MACE-MPA-0 (machine-learned potential) run on Mg3ZnO4 (Cm, No. 8), Li substitutional on Mg (site 1 of 3), 1 in 12 finished: substitution energy = 2.26 eV
optB86b-vdW run on CuIrS2 (R-3m, No. 166), (11-20) surface plane, 10.7 Å film finished: theoretical smallest direct gap = 0.241 eV